r²SCAN ΔSCF on r²SCAN+rVV10 geometries gives a surface Y atom (bonded to 5 O, and to O of the adsorbate; 1.4 Å below the adsorbate-free surface's top heavy atom; one of 3 alike) beside reacted HCOOH (split into CHO2 (on Y) and H (on O)) on fluorinated bixbyite Y2O3(111) slab with 3.1 bridge-site F atoms per nm² of surface (θ = 0.52 nm⁻²) (remark: its lab check passed, but had no case like this; other products may be lower; less sure for a transition metal in a compound) a XPS chemical shift of Y 3d5/2 from the substrate component of 0.58 eV, an initial-state component of the Y 3d5/2 binding energy shift with respect to the substrate line of 0.49 eV and a final-state (screening) contribution to the Y 3d5/2 binding energy shift from the substrate line of 0.09 eV.